Calculated properties

PBEsol on rescaled r2SCAN geometries run on TaN (Fm-3m), free-standing 0.88 nm thick (100) film, 4 atomic layers, 300 K, current along [011] (remark: not checked against measurements) finished: ballistic conductance per width = 17.1 G₀/nm, ballistic conductance per cross-sectional area = 1.51 ×10¹⁵ S/m², ratio to the bulk's ballistic conductance per area = 0.906, ratio to the bulk's conductivity (at the same constant relaxation time) = 0.795
r2SCAN on HSE06 geometries run on α-Al2O3 (R-3c), Si-for-Al substitution paired with a Cl-for-O substitution, charge +1, spin 1/2, about C1 symmetry, nucleus: O with 1 Si at 1.68 Å and 3 Al at 1.88 to 2.12 Å, 1.68 Å from the atom with the most spin (remark: this charge is never the stable one; in a test radical the isotropic part was over 25% off the all-electron value) finished: isotropic ¹⁷O hyperfine coupling a = -94.2 MHz, axial ¹⁷O hyperfine coupling b (A∥ = a + 2b) = -8.40 MHz
RPBE//rev-vdW-DF2 run on elementary step CFO* + * → CF* + O* on Ir(100) (remark: not checked against measurements) finished: reaction energy (each species adsorbed separately) = 0.12 eV
PBEsol run on Ni at the Σ3 (111)[1-10] symmetric tilt grain boundary in fcc Al, one solute atom per 0.83 nm² (remark: the same calculation in r2SCAN missed its lab check; may depend on the cell's size) finished: segregation energy from a substitutional site in bulk Al (negative if bound) (most stable site) = -0.01 eV
ωB97M-V/SMD//B3LYP-D4 run on the aqueous cleavage of the Ga-N bond of Ga(OH)F(H2O)-NHGa(OH)2(H2O) (a cluster model of GaN) by acid hydrolysis with H3O⁺, 3 further explicit waters, etchant at 1 mol/L, hydrolysis (remark: this method missed its lab check; the metal has fewer neighbors than in many solids, so may react far more easily than its film; the metal may hold too few waters; ωB97M-V's barriers on metals are below measured ones; forms with a further bridge, which can be much lower, were left out) finished: gas-phase electronic part of the Gibbs energy barrier at 25 °C = 67.9 kJ/mol, continuum solvation part of the Gibbs energy barrier at 25 °C = 23.2 kJ/mol, zero-point part of the Gibbs energy barrier at 25 °C = -13.2 kJ/mol, thermal enthalpy part of the Gibbs energy barrier at 25 °C = 2.5 kJ/mol, entropic (-TΔS) part of the Gibbs energy barrier at 25 °C = -8.4 kJ/mol
ωB97X-D3(BJ) run on gaseous sextet Co(SiH2Cl)Cl3 (remark: a species has a lower, rearranged form; a species is a high-lying sextet, not what would really form) finished: dipole moment = 1.34 D
r2SCAN run on amorphous In-Ga-Zn-O (In:Ga:Zn = 1:2:1), O atom (bonded to 2 In and 1 Ga; to 1 In, 1 Ga and 1 Zn without the defect; 2.75 Å from the defect) at an O vacancy (charge +2; the missing O was bonded to 1 In and 2 Zn; nearest metals Zn at 2.0 Å, In at 2.0 Å, Zn at 2.1 Å, Ga at 3.5 Å and In at 3.7 Å) (remark: not checked against measurements; a learned potential made the glass; includes a lasting rearrangement of the glass; without the cell's charged background, about 0.2 eV higher per unit of positive charge; with the core hole its sign may differ) finished: initial-state O 1s binding-energy shift (relative to its element's mean in the defect-free film) = -0.16 eV, initial-state O 1s binding-energy shift (relative to the same atom without the defect) = 0.51 eV
r2SCAN+rVV10 run on GaN(0001) with H2O on one quarter of the topmost Ga atoms and OH on all the others, band of the O-H stretch of OH bonded to Ga (2 modes per cell), cell area 1.0 nm² (remark: not checked against measurements; the slab has an unscreened polarization field) finished: infrared intensity (per cell, field normal to the surface) = 16 km/mol
RPA@PBEsol//r2SCAN+rVV10 run on pristine bixbyite Y2O3(111) after O-to-S substitution at 0.5 sites per nm², reaction O(surface) + H2S(g) → S(surface) + H2O(g), 1.94 nm² surface cell (remark: not checked against measurements) finished: mean reaction energy (from zero up to this coverage) = -0.29 eV
r2SCAN run on amorphous Ga-Zn mixed oxide with a molar Ga-to-Zn ratio of 1:2, Zn atom (with a share of the trapped electrons; neighbours O at 1.94 and 1.97 Å; nearest metal Zn at 2.37 Å; 2.89 Å from the defect) at interstitial H (charge -1; as a hydroxyl; nearest metals Ga at 2.4 Å, Zn at 2.4 Å, Zn at 2.5 Å, Zn at 2.6 Å and Zn at 2.7 Å) (remark: not checked against measurements; a learned potential made the glass; metals trap two of the electrons, and in HSE06 such forms are almost never as stable as charge +1; without the cell's charged background, about 0.2 eV higher per unit of positive charge; with the core hole its sign may differ) finished: initial-state Zn 1s binding-energy shift (relative to its element's mean in the defect-free film) = 0.77 eV, initial-state Zn 1s binding-energy shift (relative to the same atom without the defect) = 0.26 eV
rev-vdW-DF2 run on the reaction AlCl3* → AlCl2* + Cl* on Mo(110) (remark: this method missed its lab check; it probably has a faster way to split; no saddle, as the path falls straight to the products; further bonds break past the saddle) finished: energy of the proposed path's top above the adsorbed reactant = 0.07 eV, energy of the proposed path's top relative to the gas-phase reactant = -2.38 eV
CCSD(T) with measured sublimation enthalpies and rev-vdW-DF2's formation energy of the solid run on the reaction WOF4(g) + 4 SiH3CH3(g) → WSi2(s) + 2 SiF2(g) + CO(g) + 15/2 H2(g) + 3 CH3(g) finished: reaction enthalpy at 298 K = 5.96 eV
HISS run on an As dangling bond (backed by one As, one Ga and one In) with added SH near the interface of Al2O3 on As-terminated In0.5Ga0.5As(001), 0.9 Å into the In0.5Ga0.5As from interface 1, the upper As-terminated (001) face of In0.5Ga0.5As against Al2O3 (remark: one site in one model; the site was built around H, so may be tight; a lower structure may be missing; the passivant also bonds to other atoms; not checked against measurements) finished: binding energy (positive if bound) relative to a free SH radical (Fermi level at mid-gap of In0.5Ga0.5As) = 2.15 eV, binding energy (positive if bound) relative to a free SH radical (Fermi level at the CBM of In0.5Ga0.5As) = 1.73 eV
HISS run on diamond (C), In substitutional, total magnetic moment 2 μB for q = +1 and 1 μB for q = 0 (remark: such values missed their lab check) finished: relaxation energy (charge +1, from the geometry of charge 0) = 0.20 eV, Huang Rhys factor (charge +1, from the geometry of charge 0) = 3.0, effective phonon energy (charge +1, along the +1/0 configuration coordinate) = 67 meV, relaxation energy (charge 0, from the geometry of charge +1) = 0.24 eV, Huang Rhys factor (charge 0, from the geometry of charge +1) = 3.1, effective phonon energy (charge 0, along the +1/0 configuration coordinate) = 78 meV
DD-r2SCAN run on 4H-SiC, Mg-for-Si substitution paired with a Be-for-Si substitution, both on k sites of Si, spin moment 0 μB in charge state -2 and 1 μB in charge state -3, metastable in charge state -3 (remark: the spin is unsure; the pair isn't bound at some charges) finished: transition level above valence band (-2/-3) = 1.65 eV, transition level below conduction band (-2/-3) = 1.85 eV
r2SCAN run on o-HfO2 (Pca21), N-for-O substitution, O site in a shell of 3 Hf, mean radius 2.10 Å, charge states +1 and 0 with net moments of 0 μB and 1 μB respectively finished: mass-weighted displacement ΔQ between the charge states (+1/0) = 6.01 amu^½ Å, largest displacement of an atom between the charge states (+1/0) = 0.80 Å
transition-state theory on r2SCAN+rVV10 run on single Cr_ad on Si(111) with all top-layer Si atoms singly Cl-terminated (remark: this method missed its lab check on barriers; the adatom is metastable, as it's lower once it enters or rearranges the surface; only a scale, as the barrier is under 3 kT) finished: rate per path of hopping in the easiest direction (250 °C) = 3.7e+11 s⁻¹, rate per path of hopping in the easiest direction (400 °C) = 6.3e+11 s⁻¹
r2SCAN ΔSCF on r2SCAN+rVV10 geometries run on hydroxylated (111)-oriented slab of bixbyite In2O3 with 3.4 bridged OH groups per nm², C atom (in C5HF6O2; bonded to H and 2 C) of reacted hexafluoroacetylacetone (enol) (split into C5HF6O2 (on In) and H (on O)), coverage = 0.56/nm2 (remark: not checked against measurements; other products may be lower) finished: core-level C 1s binding-energy shift (relative to C bonded to H and 2 C in gaseous Hhfac) = -2.41 eV, initial-state part of the C 1s shift (relative to C bonded to H and 2 C in gaseous Hhfac) = -1.02 eV, final-state (screening) part of the C 1s shift (relative to C bonded to H and 2 C in gaseous Hhfac) = -1.39 eV
PBEsol run on Hf0.75Zr0.25O2:Al (Pca2₁, 6.25% cation-site substitution, 1.56% of O sites vacant for charge balance), stress-free, single Hf23Zr7Al2O63 special quasirandom structure, collective polarization reversal through the Pbcm intermediate with oxygen crossing the cation planes (remark: the same calculation in r2SCAN+rVV10 missed its lab check; real films switch at far lower fields) finished: intrinsic coercive field from the path's steepest slope (forward) = 18.1 MV/cm, intrinsic coercive field from the path's steepest slope (backward) = 16.2 MV/cm
r2SCAN run on aluminum-doped HfO2, monoclinic P21/c polymorph, 12.5% cation-site substitution, 3.12% of O sites vacant as compensation, epitaxial constraint: polar phase (111), biaxial strain 0%, orientation of lowest energy for this phase, 1 SQS, Hf28Al4O62 (remark: not checked against measurements; a more distorted form of the stress-free polar phase is lower) finished: energy relative to the polar Pca21 film = -29.9 meV per formula unit
r2SCAN run on Cu on Ga's site with added H near the interface of amorphous HfO2 on amorphous InGaZnO4, 3.1 Å into the amorphous InGaZnO4 from interface 1 (remark: one site in one model; the glass itself may hold the carrier; not checked against measurements) finished: transition level above valence band of amorphous InGaZnO4 (+1/0) = 0.60 eV
PBEsol ΔSCF on HSE06 geometries run on SiO2/Si3N4 interface, N atom (bonded to 1 H at 1.01 Å and 2 Si at 1.71 to 1.75 Å; 5.1 Å from the defect's centre; 2.9 Å into the amorphous Si3N4 from the other interface) at an N vacancy (charge 0; spin moment 1 μB; 5.8 Å into the amorphous Si3N4 from the interface) in a stack (remark: atoms' shifts narrowly missed their lab check; one small model of the interface; the mean of any spin-split line; atoms move off their sites; a lower structure may be missing) finished: core-level N 1s binding-energy shift (relative to the same atom without the defect) = 0.10 eV
LAK on r2SCAN geometries run on glassy Ga2O3, Ga atom (neighbours O at 1.86, 1.89, 1.93, 2.00 and 2.01 Å; nearest metal Ga at 2.76 Å; 3.6 Å from the defect) at an O vacancy (charge +2; the missing O was bonded to 3 Ga; nearest metals Ga at 1.6 Å, Ga at 2.0 Å, Ga at 2.1 Å, Ga at 3.6 Å and Ga at 3.6 Å) (remark: such values missed their lab check; a learned potential made the glass; includes a lasting rearrangement of the glass) finished: quadrupole coupling C_Q of ⁷¹Ga = 10.1 MHz, field-gradient asymmetry η = 0.45
r2SCAN on HSE06 geometries run on AlN, Al monovacancy paired with a S-for-N substitution, charge -1, spin 1/2, about C1 symmetry, nucleus: Al with 4 N at 1.87 to 1.89 Å, 1.89 Å from the atom with the most spin (remark: the isotropic part lacks core polarization) finished: isotropic ²⁷Al hyperfine coupling a = -26.4 MHz, axial ²⁷Al hyperfine coupling b (A∥ = a + 2b) = 1.07 MHz